PBEsol run on Ti₃WC₂N₂ (R3̄m) finished: density of states within about 0.2 eV of the Fermi level = 0.397 states/eV per atom
PBEsol run on NbRuFeIn (F-43m) finished: density of states within about 0.2 eV of the Fermi level = 0.260 states/eV per atom, mean Fermi velocity = 1.984 10⁵ m/s
HSE06 run on HfZrIr₂Co₂In₂ (P4̄m2), (001)-plane biaxial strain: -0.8% finished: density of states within about 0.2 eV of the Fermi level = 0.250 states/eV per atom, spin polarisation near the Fermi level = 86.61 %, largest spin moment on one atom = 1.625 μB
r2SCAN+rVV10 run on WAlO₄ (Cmmm) finished: density of states within about 0.2 eV of the Fermi level = 0.156 states/eV per atom
vdW-DF2 run on ZrGaAl₂ (I4/mmm) finished: density of states within about 0.2 eV of the Fermi level = 0.316 states/eV per atom, mean Fermi velocity = 6.607 10⁵ m/s
r²SCAN run on Pd₃Pt₂Ni₃ (R3m) finished: density of states within about 0.2 eV of the Fermi level = 0.599 states/eV per atom, spin polarisation near the Fermi level = -31.42 %, largest spin moment on one atom = 1.078 μB
r²SCAN run on CrB-type NbB, -2% strain applied along the [100] axis finished: density of states within about 0.2 eV of the Fermi level = 0.228 states/eV per atom, mean Fermi velocity = 6.321 10⁵ m/s, energy relative to the unstrained cell = 6.363 meV/atom, uniaxial stress, positive in tension = -9.071 GPa
AM05 run on Ag2Te2Se (C2/m) finished: density of states within about 0.2 eV of the Fermi level = 0.550 states/eV per atom
LDA run on NbCu₇ (Fm3̄m) finished: density of states within about 0.2 eV of the Fermi level = 1.009 states/eV per atom, largest spin moment on one atom = 0.000 μB
SOGGA run on Cs₂CrClBr₅ (I4mm), (001)-plane biaxial strain: +1.2% finished: density of states within about 0.2 eV of the Fermi level = 1.065 states/eV per atom, spin polarisation near the Fermi level = 73.88 %, largest spin moment on one atom = 2.247 μB, energy relative to the unstrained cell = 0.427 meV/atom, mean in-plane stress, positive in tension = 0.126 GPa
SCAN run on MnAl (Pm3̄m) finished: density of states within about 0.2 eV of the Fermi level = 0.532 states/eV per atom, mean Fermi velocity = 5.225 10⁵ m/s, spin polarisation near the Fermi level = -43.03 %, largest spin moment on one atom = 3.275 μB [observed: MnAl (τ, P4/mmm): ordered moment 1.94 μB (for Mn)]
HISS run on Co₅Ni₃Pt₂ (Amm2) finished: density of states within about 0.2 eV of the Fermi level = 0.292 states/eV per atom, spin polarisation near the Fermi level = -28.93 %, largest spin moment on one atom = 2.293 μB